DFT results

| Formula | Symmetry | Case | Functional | Result | lab value |
|---|---|---|---|---|---|
| CdGePAs | R3m, rhombohedral | - | GGA-PBEsol | lattice parameter a 4.074 Å; c lattice constant 20.16 Å; mass per unit volume 5.003 g/cm^3; mean nearest-neighbor separation 2.450 Å; min. As–1NN distance 2.381 Å; longest As–X distance (X = first-shell neighbor) 2.538 Å | - |
| In4Ga4Se6TeS | Amm2, orthorhombic | [010] axis strained uniaxially by -1% | GGA-PBE | lattice parameter a 6.437 Å; b 11.49 Å; c lattice constant 11.68 Å; mass per unit volume 5.275 g/cm^3; mean nearest-neighbor separation 2.629 Å; min. S–1NN distance 2.335 Å | - |
| 1T-TiTe2 | P-3m1 | +2.4% uniaxial strain along [1-100] | PBE+D3(BJ) | lattice parameter a 3.758 Å; c lattice constant 6.332 Å; mass per unit volume 6.597 g/cm^3; mean nearest-neighbor separation 2.748 Å; min. Ti–1NN distance 2.748 Å; longest Ti–X distance (X = first-shell neighbor) 2.766 Å | unstrained TiTe2 (CdI2 type, P-3m1): a = 3.757 Å; unstrained TiTe2 (P-3m1): density 6.24 g/cm³ |
| Co2NiCu2 | Imm2, orthorhombic | under biaxial strain of +1% in the (010) plane | GGA-PBEsol | lattice parameter a 2.475 Å; b 3.542 Å; c lattice constant 12.36 Å; mass per unit volume 9.307 g/cm^3; mean nearest-neighbor separation 2.452 Å; min. Cu–1NN distance 2.449 Å | - |